DFT results

Q: What does HSE06 hybrid DFT give for substitutional Sc on the La site in hexagonal lanthanum oxide (charge -1, spin 1/2, about Cs symmetry, nucleus: La with 7 O at 2.36 to 2.84 Å, 5.34 Å from the atom with the most spin) (remark: hardly checked against measurements for such a metal; the cell is far too small for this state; the orbital term is left out, and may be large; the isotropic part lacks core polarization)?
A: The ¹³⁹La A-tensor principal component (smallest in magnitude) is -3.28 MHz, the intermediate-magnitude principal value of the ¹³⁹La hyperfine tensor is -13.1 MHz and the largest-magnitude principal value of the HFC tensor A(¹³⁹La) is -14.8 MHz.